HfMoGa (space group No. 107) by HSE06 -> bulk modulus K 163 GPa
Al2B2P3Sb (space group No. 160) by PET-OMAD-S (machine-learned potential) -> bulk modulus K 97 GPa